Simulation summary

1. V3Pd4 (space group P6/mmm), neutral V-on-Pd antisite (14-fold site), 28-atom cell, Pd-rich: r²SCAN-L (remark: doubtful: it includes the strain energy of another functional's geometry) E_form 0.8 eV
2. InGaAsSb (space group Pmm2), neutral As vacancy (site 1 of 3), 24-atom supercell, referenced to the pure elements: PET-OMAD-S (machine-learned potential) E_form 2.0 eV
3. YAuBi2 (space group C2/m), neutral Bi vacancy (12-fold site), 32-atom supercell, referenced to the pure elements: DFT (r2SCAN) E_form 0.3 eV
4. InGa5P2As4 (space group Pmm2), neutral Ga antisite on the As site (site 3 of 4), 24-atom supercell, referenced to the pure elements: DFT (PBEsol) E_form 1.5 eV
5. TiTa (space group P4/mmm), neutral Ti antisite on the Ta site (8-fold site), titanium-rich, 32 atoms/cell: DFT (PBEsol) E_form 0.2 eV
6. Zr3PtN (space group Cmcm), neutral Zr vacancy (15-fold site), 30-atom supercell, referenced to the pure elements: hybrid DFT (HSE06) (remark: doubtful: it includes the strain energy of another functional's geometry) E_form 4.1 eV
7. NiAu2Sb6 (space group P-31m), neutral Sb interstitial, 27-atom supercell, referenced to the pure elements: MS-B86bl (remark: doubtful: it includes the strain energy of another functional's geometry) E_form 0.6 eV
8. MgHg3Se2Te2 (space group Cmm2), neutral Hg antisite on the Mg site, 32-atom supercell, referenced to the pure elements: DFT (r2SCAN) E_form 2.0 eV